At the DD-PBE0 on HSE06 geometries level, a fluorine–carbon defect pair (F_O–C_O) in baddeleyite (ZrO2) (charge 0, spin 1/2, on the O site with 4 Zr at a mean 2.21 Å and the O site with 3 Zr at a mean 2.09 Å, about C1 symmetry, nucleus: Zr with 5 O at 2.09 to 2.17 Å, 1 F at 2.22 Å and 1 C at 2.24 Å, 2.24 Å from the atom with the most spin) (remark: this charge is never the stable one; the isotropic part is numerically unsure by about 3 MHz; the isotropic part lacks core polarization) shows a ⁹¹Zr Fermi contact term A_iso of -54.8 MHz.